Calculated properties

Task: estimate the r²SCAN result for the 14 Zn atoms in amorphous phase of In-Ga-Zn-O with 2:2:1 cation stoichiometry (melt-quench model no. 8, without defects) (remark: not checked against measurements; a learned potential made the glass).
Answer: average initial-state Zn 1s binding energy shift of the 11 atoms coordinated by 4 O, relative to the average over all Zn atoms 0.03 eV and average initial-state Zn 1s binding energy shift of the 3 atoms coordinated by 5 O, relative to the average over all Zn atoms -0.11 eV

Q: What does r²SCAN give for the 24 Zn atoms in a-InGaZnO4 model prepared by cooling at 3 K/ps (melt-quench model no. 1, without defects) (remark: not checked against measurements; a learned potential made the glass)?
A: The average initial-state Zn 1s binding energy shift of the 18 atoms coordinated by 4 O, relative to the average over all Zn atoms is 0.05 eV and the average initial-state Zn 1s binding energy shift of the 6 atoms coordinated by 5 O, relative to the average over all Zn atoms is -0.16 eV.

Q: What does r²SCAN give for the 36 Zn atoms in amorphous In-Ga-Zn oxide (In:Ga:Zn = 5:1:6) (defect-free, quenched sample 2) (remark: not checked against measurements; a learned potential made the glass)?
A: The average initial-state Zn 1s binding energy shift of the 29 atoms coordinated by 4 O, relative to the average over all Zn atoms is 0.01 eV and the average initial-state Zn 1s binding energy shift of the 7 atoms coordinated by 5 O, relative to the average over all Zn atoms is -0.05 eV.

Q: What does r²SCAN give for the 18 Zn atoms in amorphous phase of In-Ga-Zn-O with 2:1:1 cation stoichiometry (melt-quench model no. 7, without defects) (remark: not checked against measurements; a learned potential made the glass)?
A: The average initial-state Zn 1s binding energy shift of the 14 atoms coordinated by 4 O, relative to the average over all Zn atoms is -0.05 eV and the average initial-state Zn 1s binding energy shift of the 3 atoms coordinated by 5 O, relative to the average over all Zn atoms is 0.00 eV.

Task: estimate the r²SCAN result for the 36 Zn atoms in amorphous In-Ga-Zn oxide (In:Ga:Zn = 1:1:2) (defect-free, quenched sample 3) (remark: not checked against measurements; a learned potential made the glass).
Answer: average initial-state Zn 1s binding energy shift of the 28 atoms coordinated by 4 O, relative to the average over all Zn atoms 0.02 eV and average initial-state Zn 1s binding energy shift of the 7 atoms coordinated by 5 O, relative to the average over all Zn atoms -0.02 eV

Task: estimate the r²SCAN result for the 24 Zn atoms in amorphous phase of In-Ga-Zn-O with 5:1:3 cation stoichiometry (melt-quench model no. 4, without defects) (remark: not checked against measurements; a learned potential made the glass).
Answer: average initial-state Zn 1s binding energy shift of the 21 atoms coordinated by 4 O, relative to the average over all Zn atoms 0.04 eV and average initial-state Zn 1s binding energy shift of the 3 atoms coordinated by 5 O, relative to the average over all Zn atoms -0.29 eV

Task: estimate the r²SCAN result for the 12 Zn atoms in amorphous Ga-Zn oxide (Ga:Zn = 5:1) (defect-free, quenched sample 2) (remark: not checked against measurements; a learned potential made the glass).
Answer: average initial-state Zn 1s binding energy shift of the 8 atoms coordinated by 4 O, relative to the average over all Zn atoms 0.08 eV and average initial-state Zn 1s binding energy shift of the 4 atoms coordinated by 5 O, relative to the average over all Zn atoms -0.17 eV

Task: estimate the r²SCAN result for the 12 Zn atoms in amorphous In-Ga-Zn oxide (In:Ga:Zn = 4:1:1) (defect-free, quenched sample 2) (remark: not checked against measurements; a learned potential made the glass).
Answer: average initial-state Zn 1s binding energy shift of the 6 atoms coordinated by 4 O, relative to the average over all Zn atoms -0.02 eV and average initial-state Zn 1s binding energy shift of the 3 atoms coordinated by 5 O, relative to the average over all Zn atoms -0.18 eV

Task: estimate the r²SCAN result for the 24 Zn atoms in amorphous phase of In-Ga-Zn-O with 4:2:3 cation stoichiometry (melt-quench model no. 4, without defects) (remark: not checked against measurements; a learned potential made the glass).
Answer: average initial-state Zn 1s binding energy shift of the 20 atoms coordinated by 4 O, relative to the average over all Zn atoms 0.06 eV and average initial-state Zn 1s binding energy shift of the 4 atoms coordinated by 5 O, relative to the average over all Zn atoms -0.29 eV

Q: What does r²SCAN give for the 24 Zn atoms in amorphous In-Ga-Zn oxide (In:Ga:Zn = 3:1:2) (defect-free, quenched sample 7) (remark: not checked against measurements; a learned potential made the glass)?
A: The average initial-state Zn 1s binding energy shift of the 18 atoms coordinated by 4 O, relative to the average over all Zn atoms is -0.01 eV and the average initial-state Zn 1s binding energy shift of the 5 atoms coordinated by 5 O, relative to the average over all Zn atoms is -0.04 eV.

Q: What does r²SCAN give for the 48 Zn atoms in amorphous Ga-Zn-O with Ga:Zn = 1:2 (melt-quench model no. 1, without defects) (remark: not checked against measurements; a learned potential made the glass)?
A: The average initial-state Zn 1s binding energy shift of the 41 atoms coordinated by 4 O, relative to the average over all Zn atoms is 0.03 eV and the average initial-state Zn 1s binding energy shift of the 6 atoms coordinated by 5 O, relative to the average over all Zn atoms is -0.18 eV.